DFT (LDA) predicts that BiSbSeTe2 [C2/m] (remark: doubtful: it includes the strain energy of another functional's geometry) has a formation energy of -0.3 eV/atom.
DFT (LDA) predicts that a 2D form of Sc2F3Br3 [R3] (1 layer thick) (remark: doubtful: it includes the strain energy of another functional's geometry) has a formation energy of -3.0 eV/atom.
DFT-PBE predicts that ordered Hf0.5Zr0.5N [P-6m2] (remark: doubtful: it includes the strain energy of another functional's geometry) has a formation energy of -1.8 eV/atom.
PBE+D3(BJ) gives KNaLi2Te2 [Pmma] (remark: doubtful: it includes the strain energy of another functional's geometry) a formation energy of -1.1 eV/atom.
DFT-PBE predicts that ZrTiGeSi3 [C2] (remark: doubtful: it includes the strain energy of another functional's geometry) has a formation energy of -0.5 eV/atom.
DFT-PBEsol predicts that BaGaAu4 [P6/mmm] has a formation energy of -0.3 eV/atom.
DFT (r2SCAN) predicts that MgZn3S4 [P-43m] has a formation energy of -1.1 eV/atom.
SevenNet-0 (machine-learned potential) gives TaTiO4 [Cmmm] a formation energy of -2.9 eV/atom.
MACE-MPA-0 (machine-learned potential) gives Ta3CN2 [Amm2] a formation energy of -0.8 eV/atom.
WC gives ZrCuSiAs [P4/nmm] (remark: doubtful: it includes the strain energy of another functional's geometry) a formation energy of -0.7 eV/atom.
PET-OMat-S (machine-learned potential) gives CoNiCu [Imm2] a formation energy of 0.1 eV/atom.
PBE+D3(BJ) gives a 2D form of ScSbSeTe2 [R3m] (1 layer thick) a formation energy of -0.7 eV/atom.
RPBE gives Zn3Sn [Pmmn] (remark: doubtful: it includes the strain energy of another functional's geometry) a formation energy of 0.1 eV/atom.
PET-OMat-S (machine-learned potential) predicts that ScIn2Al3N6 [Cm] has a formation energy of -0.9 eV/atom.
MACE-MPA-0 (machine-learned potential) gives Zr3NbW2N6 [Cm] a formation energy of -0.9 eV/atom.
SCAN predicts that SnPbSi4C2Ge4 [Cm] (remark: doubtful: it includes the strain energy of another functional's geometry) has a formation energy of 0.4 eV/atom.
PBE+D3(BJ) gives a 2D form of SnSSe [Cm] (1 layer thick) a formation energy of -0.4 eV/atom.
PET-OMAD-S+D3(BJ) (machine-learned potential) gives In6SbP3As2 [P3m1] a formation energy of -0.1 eV/atom.
rev-vdW-DF2 predicts that Sb3Al2GaP2As4 [Cm] has a formation energy of -0.1 eV/atom.
DFT (r2SCAN) gives BaTiO3 [Pm-3m] a formation energy of -3.4 eV/atom. As measured, BaTiO3 (P4mm) has a formation enthalpy of -1659.8 kJ/mol (298 K).
DFT-PBEsol predicts that ordered Sn0.5Ge0.5O2 [I41md] has a formation energy of -1.7 eV/atom.
MACE-MPA-0 (machine-learned potential) predicts that Cs2NaLiSiO4 [P1] has a formation energy of -2.2 eV/atom.
DFT-PBEsol predicts that PdTeSe [P3m1] (remark: doubtful: it includes the strain energy of another functional's geometry) has a formation energy of -0.3 eV/atom.
DFT-PBE gives Co4Cu [Immm] (remark: doubtful: it includes the strain energy of another functional's geometry) a formation energy of 0.1 eV/atom.
DFT-PBEsol predicts that Ga5AlAs5Sb [P3m1] has a formation energy of -0.3 eV/atom.
DFT-PBE gives In2GaScAl2N6 [Cm] a formation energy of -0.7 eV/atom.
DFT (LDA) gives Ga4SbAs2P [P-42m] a formation energy of -0.3 eV/atom.
LAK predicts that CoNb3S6 [P6322] (remark: doubtful: it includes the strain energy of another functional's geometry) has a formation energy of -1.1 eV/atom.
SevenNet-0 (machine-learned potential) gives BaSrCu4O4 [I-4m2] a formation energy of -1.4 eV/atom.
DFT (r2SCAN) predicts that CdAs [Pbca] (remark: doubtful: it includes the strain energy of another functional's geometry) has a formation energy of -0.2 eV/atom.
DFT (r2SCAN) gives Na2NiAlF7 [Imma] a formation energy of -3.1 eV/atom.
DFT-PBEsol predicts that La3Y3TaNbO14 [P1] has a formation energy of -3.5 eV/atom.